DFT results

DFT (LDA) gives trigonal HgCd3STe3 (P3m1) an E_form of -0.3 eV per atom. DFT-r2SCAN gives WIn2BiO8 (Cmmm) an E_form of -1.8 eV per atom. DFT-PBEsol gives hexagonal ZrAgGa (P-6m2) an E_form of -0.4 eV per atom. SOGGA gives ZrMoGe2Si2 (C2/m) (remark: doubtful: it includes the strain energy of another functional's geometry) an E_form of -0.5 eV per atom. DFT-r2SCAN gives tetragonal Sr2MgLi (P4mm) an E_form of 0.0 eV per atom. DFT-PBEsol gives triclinic CuHg2GaTeS3 (P1) an E_form of -0.3 eV per atom. DFT-PBEsol predicts that rhombohedral Na2LiInCl6 (R3) has an E_form of -1.6 eV per atom. mBEEF gives ZrTa2Rh9 (P-3m1) an E_form of -0.7 eV per atom. DFT-r2SCAN gives cubic MnNi7 (Fm-3m) an E_form of -0.1 eV per atom. DFT-r2SCAN gives monoclinic AgHgPSe4 (Pc) an E_form of -0.2 eV per atom. PET-OMat-S (machine-learned potential) gives trigonal NaInTe2 (P-3m1) an E_form of -0.5 eV per atom. DFT-HSE06 predicts that KCuO (Cmcm) has an E_form of -1.0 eV per atom. SCAN predicts that tetragonal HfTa2W3C6 (P4mm) (remark: doubtful: it includes the strain energy of another functional's geometry) has an E_form of -0.2 eV per atom. DFT-PBEsol gives tetragonal Mg4InSn (P4/mmm) an E_form of -0.1 eV per atom. SevenNet-0 (machine-learned potential) gives hexagonal Sc3NiGa3Ge2 (P-62m) an E_form of -0.7 eV per atom. DFT (LDA) gives tetragonal Co5Al4Sn (P4/mmm) (remark: doubtful: it includes the strain energy of another functional's geometry) an E_form of -0.4 eV per atom. BEEF-vdW predicts that orthorhombic SeO2 (P212121) (remark: doubtful: it relaxed to a cell whose proportions differ from the given one's by over 8%) has an E_form of -0.7 eV per atom. Experiment gives SeO2 (P42/mbc) a formation enthalpy of -226.4 kJ/mol (298 K, rotating-bomb calorimetry). vdW-DF gives rhombohedral CdIn4P4Se (R3m) an E_form of -0.3 eV per atom. DFT-r2SCAN predicts that monoclinic ordered Si2.5Ge0.5P4 (Cc) has an E_form of 0.0 eV per atom. DFT-PBEsol predicts that orthorhombic Sn3PbSi2 (Imm2) has an E_form of 0.2 eV per atom. DFT-PBEsol gives Pb4S2SeTe (Cm) an E_form of -0.5 eV per atom. DFT-HSE06 predicts that tetragonal FeIr2Al3 (P4/mmm) has an E_form of -0.8 eV per atom. DFT-r2SCAN predicts that Hg6MgS2Se5 (R3m) has an E_form of -0.4 eV per atom. DFT (LDA) gives monoclinic Cd6Te3S2Se (Cm) (remark: doubtful: it includes the strain energy of another functional's geometry) an E_form of -0.5 eV per atom.